Q: What does HSE06+D3 give for CdCu₂S₂SiTe₂ (C2)?
A: The E_f is -0.41 eV/atom.

Q: What does DFT (PBEsol) give for Li₆N₄Os (P4₂/nmc)?
A: The E_f is -0.46 eV/atom.

Task: estimate the r2SCAN meta-GGA result for HfS₅SeZr (Pm).
Answer: E_f -1.37 eV/atom

Task: estimate the r2SCAN meta-GGA result for CuHf₅Sn₃ (P6₃/mcm).
Answer: E_f -0.43 eV/atom

Q: What does r2SCAN meta-GGA give for Ca₂FeNdO₆ (Pc)?
A: The E_f is -2.72 eV/atom.

Task: estimate the r2SCAN+rVV10 result for wurtz-stannite Ag₂CdS₄Si.
Answer: E_f -0.56 eV/atom

Q: What does r2SCAN meta-GGA give for Mo₂O₉SrTe (P2₁)?
A: The E_f is -2.15 eV/atom.

Task: estimate the r2SCAN+rVV10 result for Rb2K2OBr2 (I4/mmm).
Answer: E_f -1.66 eV/atom

Task: estimate the r2SCAN meta-GGA result for F₁₃Hf₂Na₅ (C2/m).
Answer: E_f -3.61 eV/atom

Task: estimate the r2SCAN+U+rVV10 result for Tl₂Ni(H₂P₂O₇)₂·2H₂O (P1̄).
Answer: E_f -1.75 eV/atom

Task: estimate the r2SCAN meta-GGA result for Ag₂MoO₄ (Fd3̄m).
Answer: E_f -1.31 eV/atom
Measurements on it find a formation enthalpy of -840.6 kJ/mol (298.15 K).

Task: estimate the r2SCAN meta-GGA result for Al₃V₈ (C2/m).
Answer: E_f -0.18 eV/atom